According to LAK on r2SCAN geometries, an O atom (bonded to 2 Ga and 1 Zn; 3.18 Å from the defect) at interstitial H (charge +1; as a hydroxyl; nearest metals Ga at 2.4 Å, Zn at 2.5 Å, Ga at 2.6 Å, Zn at 3.1 Å and Zn at 3.1 Å) in amorphous Ga-Zn mixed oxide with a molar Ga-to-Zn ratio of 1:1 (remark: such values missed their lab check; a learned potential made the glass; includes a lasting rearrangement of the glass) has a NQCC C_Q for ¹⁷O of 5.13 MHz.

At the r²SCAN level, Mg_{Si} in zincblende GeSi (ordered model, neutral, 2 unpaired electrons) (remark: rough, as its electronic state depends on the k-points; sensitive to a small gap between the defect's levels) shows a Mg–Ge stretching force constant for the nearest Ge atom of 6.4 eV/Å² and a k_stretch(Mg–Ge) for the 2nd–4th closest Ge atoms to Mg of 3.8 eV/Å².

According to PBEsol, the band of the N-C stretch of CH3 bonded to N (mixed with the C-C stretch of CH3 bonded to C; the lower in wavenumber of 2 such; one mode per cell) at the reacting site before the step (O)2Hf(NEtMe)2* + H2O → (O)2Hf(NEtMe)(OH)* + HNEtMe (earlier: Hf(NEtMe)4 binds at O-H and loses NEtMe as HNEtMe, then the grafted group loses NEtMe as HNEtMe to another O-H) on amorphous SiO2 surface carrying 4.1 × 10¹⁴ OH/cm² (1.5 nm² cell) (remark: not checked against measurements; one small patch, and a learned potential made the glass; rough, from few k-points) has an IR band intensity per simulation cell (sum over both field directions parallel to the surface) of 200 km/mol.

According to r2SCAN with half a core hole, the O atom (of those within 4 Å) whose 1s level changes most at an O vacancy (charge 0) in a-In2O3 (remark: such values missed their lab check; a learned potential made the glass; most sites may ionize in a larger cell; some sites aren't minima in HSE06; some sites include a lasting rearrangement of the glass) has a normalized first moment of the O K-edge absorption spectrum over 528–548 eV (1 eV broadening, calibrated to the measured ZnO peak, 21-site average) of 538.14 eV, a center of gravity of the O K-edge absorption spectrum between 528 and 548 eV (broadened by 1 eV, calibrated against the measured peak of ZnO, lowest of 21 sites) of 537.64 eV, a centroid energy Ec of the O K-edge X-ray absorption spectrum (integration window 528–548 eV, 1 eV broadening, measured ZnO peak as energy calibrant, largest value for 21 sites) of 538.75 eV, a dispersion (1 s.d.) of oxygen K-edge X-ray absorption centroids across 21 sites of 0.28 eV, an O K-edge XAS centroid (528–548 eV, 1 eV broadening, calibrated to the measured ZnO peak, averaged over the 8 O sites bonded to 3 In) of 538.20 eV and an O K-edge XAS centroid (528–548 eV, 1 eV broadening, calibrated to the measured ZnO peak, averaged over the 13 O sites bonded to 4 In) of 538.11 eV.

According to r2SCAN+rVV10, the reaction N-H* + AlH3(NMe3) → N-AlH2(NMe3)* + H2 (first ligand exchange) on (10-10) face of AlN with all outermost Al singly NH2-terminated and all outermost N singly H-terminated (0.93 nm² cell) (remark: this method missed its lab check on barriers; a higher saddle may lie on the way; a lower path may exist) has an activation energy Ea measured from the adsorbed state of 1.03 eV and a ΔE‡ relative to separated reactants of 0.05 eV.

According to r²SCAN, an O atom (bonded to 3 Ga; 3.27 Å from the defect) at an O vacancy (charge +2; the missing O was bonded to 3 Ga; nearest metals Ga at 1.9 Å, Ga at 2.1 Å, Ga at 2.4 Å, Ga at 3.5 Å and Ga at 3.5 Å) in a-Ga2O3 (remark: not checked against measurements; a learned potential made the glass; without the cell's charged background, about 0.2 eV higher per unit of positive charge; with the core hole its sign may differ) has an initial-state O 1s core-level shift (CLS) from the mean O binding energy in the defect-free film of 0.10 eV and an initial-state chemical shift of the O 1s XPS binding energy from the same atom's defect-free value of 0.22 eV.

According to HSE06 ΔSCF on r2SCAN geometries, the In_{Zn}-Na_{Zn} complex in wurtzite ZnO [P6_3mc, No. 186] (charge 0, atom: Na with 4 O at 2.15 to 2.21 Å, part of the defect) (remark: such values missed their lab check, which had only other elements) has a Na 1s binding energy minus that of sodium substituting for zinc in charge state -1 of 0.46 eV.

According to HSE06//r2SCAN+rVV10, the reaction Br(g) → Br(surface) on initially bare Si(111), with adatoms and rest atoms (2×2), after adsorbing 15.6 Br per nm² (1.53 nm² cell) (remark: r2SCAN+rVV10 missed its lab check on metals; a rebuilt layer, which a real surface needn't reach) has a mean energy change of the reaction on going from zero to this coverage of -2.50 eV.

According to r2SCAN+rVV10, a bilayer of GaSe-type Ga2SSe (S-Ga-Ga-Se from the bottom) on GaSe-type Ga2SSe (Se-Ga-Ga-S from the bottom) in AbbA BccB stacking (sites lettered from the bottom, anions in capitals) (remark: not checked against measurements) has a calculated Eg of 2.2 eV.

At the r2SCAN-D4/SMD//B3LYP-D4 level, the aqueous oxidation of the Si-B bond of SiH2(OH)-BH3⁻ (a cluster model of boron-doped silicon) by peracetic acid with HF (3 further explicit waters, etchant at 1 mol/L, its parts already together, one-step oxidation) (remark: this method missed its lab check) shows a Gibbs energy change ΔG for forming the prereaction complex from the separated reactants at 25 °C of 8.8 kJ mol⁻¹, a transition-state free energy relative to infinitely separated reactants at 25 °C (Si–O and B–O bonds form as Si–B and O–O bonds break) of 44.6 kJ mol⁻¹ and a Gibbs free energy of the product complex relative to the separated reactants at 25 °C of -468.8 kJ mol⁻¹.

At the rev-vdW-DF2 level, an ordered monolayer of C6H6O (R-OH → RO* + H*, R = phenyl, H* on a surface anion) on pristine (-111) facet of monoclinic-phase ZrO2 (remark: this kind of calculation missed its lab check) shows a preferred areal density based on per-molecule energy (2.25 versus 4.51) of 2.25 molecules/nm².

According to r²SCAN, an extra Al atom in phosphosilicate glass with one P to eight Si (charge +2, Fermi level at mid-gap, mean over cells' lowest sites) (remark: not checked against measurements; the glass is a bond-switching model) has a formation energy in the Al-rich limit (bulk Al reference) of 1.15 eV.

At the r²SCAN level, AlP [F-43m] (in shear on (111) along [-1-12], other stresses relaxed) (remark: not checked against measurements; in r2SCAN an instability sets in before the peak) shows an engineering shear strain γm corresponding to the stress maximum of 32.9 %.

According to r²SCAN, a Ga atom (bonded to 5 O; to 4 O without the defect; 2.40 Å from the defect) at interstitial H (charge +1; as a hydroxyl; nearest metals Ga at 2.4 Å, In at 2.6 Å, Ga at 2.8 Å, Ga at 2.9 Å and In at 3.0 Å) in amorphous In-Ga oxide (In:Ga = 2:1) (remark: such values missed their lab check; a learned potential made the glass; the sign means little, as η is near 1) has a quadrupole interaction constant C_Q of the ⁷¹Ga nucleus of -23.1 MHz and an asymmetry parameter η of the electric field gradient tensor of 0.94.

At the HSE06 level, Fe_Pt in free-standing monolayer 1T-PtS2 (remark: such sites, shapes and spins missed their lab check) shows a net magnetic moment from spin at q = -1 of 5 Bohr magnetons, a nearest-neighbor distance of the Fe atom (to S) in the -1 charge state of 2.46 Å and a Bader charge on Fe (q = -1) of 1.42 e.

At the r²SCAN level, IrO2 [P42/mnm] (rutile-type structure, in tension along [110], other stresses relaxed) shows a lowest vibrational frequency of a small supercell strained 10% in tension (rigid translations removed, imaginary shown as negative) of 2.56 THz and a lowest vibrational frequency of a small supercell strained 12.5% in tension (rigid translations removed, imaginary shown as negative) of 2.15 THz.